First-principles data

Calculations on ZnAlON (I212121) with r2SCANh yield an average volume per atom of 11 A^3/atom.
Calculations on SrNdGaGeO₆ (P2₁) with r²SCAN yield an average volume per atom of 11 A^3/atom.